First-principles data

BaPt5 [P6/mmm], +1.5% biaxial strain in the (0001) plane, other dimensions held / r2SCAN / density of states within about 0.2 eV of the Fermi energy 0.605 states/eV per atom / strain energy 8.205 meV/atom / ⟨σ∥⟩ (tension positive) 4.458 GPa
Ni3Al4 [C2/m], +1% uniaxial strain along [001] / r2SCAN / density of states within about 0.2 eV of the Fermi energy 0.478 states/eV per atom
CuZnSSe [P3m1] / r²SCAN+D3(BJ) / density of states within about 0.2 eV of the Fermi energy 0.477 states/eV per atom / mean Fermi velocity ⟨vF⟩ 3.907 10⁵ m/s
ZrTaSi2 [Pmmn] / rSCAN / density of states within about 0.2 eV of the Fermi energy 0.381 states/eV per atom
ordered TiS1.5Se0.5 [P3m1], (0001) plane strained biaxially by -2.4% / r²SCAN+rVV10 / density of states within about 0.2 eV of the Fermi energy 0.229 states/eV per atom
BP [P63/mmc] / LDA / density of states within about 0.2 eV of the Fermi energy 0.264 states/eV per atom / mean Fermi velocity ⟨vF⟩ 10.37 10⁵ m/s
L12 Ag3Au [Pm-3m] / WC / density of states within about 0.2 eV of the Fermi energy 0.307 states/eV per atom / mean Fermi velocity ⟨vF⟩ 10.73 10⁵ m/s
TaNb3AsP3 [Pmm2], +0.75% uniaxial strain along [100] / RPBE (remark: doubtful) / density of states within about 0.2 eV of the Fermi energy 0.111 states/eV per atom
NbMoRuCo [Pmmm], (100) plane strained biaxially by +0.5% / LDA / density of states within about 0.2 eV of the Fermi energy 1.030 states/eV per atom / mean Fermi velocity ⟨vF⟩ 4.627 10⁵ m/s / strain energy 0.574 meV/atom / ⟨σ∥⟩ (tension positive) 1.402 GPa
Ag2CuSn [P3m1], pressure: 5 GPa / WC / density of states within about 0.2 eV of the Fermi energy 0.337 states/eV per atom
PtSTe [P3m1] / PBE+D3(BJ) / density of states within about 0.2 eV of the Fermi energy 0.256 states/eV per atom / direction-averaged Drude plasma frequency 3.110 eV / ħω_p,c 2.720 eV / orientation-averaged ρλ product 27.83 10⁻¹⁶ Ω m² / product of resistivity and electron mean free path along the c direction 29.81 10⁻¹⁶ Ω m²
TaMoS4 [P-6m2], (0001) plane strained biaxially by +1% / PW91 / density of states within about 0.2 eV of the Fermi energy 0.392 states/eV per atom
Heusler ZrCo2Sn / LDA (VWN) (remark: doubtful: the smearing may have much effect on the result) / density of states within about 0.2 eV of the Fermi energy 0.773 states/eV per atom / mean Fermi velocity ⟨vF⟩ 2.198 10⁵ m/s / spin polarization P close to the Fermi level -21.13 % / maximum local spin moment 0.870 μB
ordered W0.5Mo1.5IrPt [Pmm2], uniaxial [010] strain of +3.6%, laterally clamped / RPBE / density of states within about 0.2 eV of the Fermi energy 0.589 states/eV per atom
AuPb4 [Fd-3m] / MS2 / density of states within about 0.2 eV of the Fermi energy 0.521 states/eV per atom / ΔE relative to Ccce 292.1 meV/atom
Sn2PbSi [R3m], [0001] axis strained uniaxially by +2% / r2SCAN / density of states within about 0.2 eV of the Fermi energy 0.102 states/eV per atom / strain energy 3.162 meV/atom / stress along the uniaxial loading direction (positive for tension) 1.544 GPa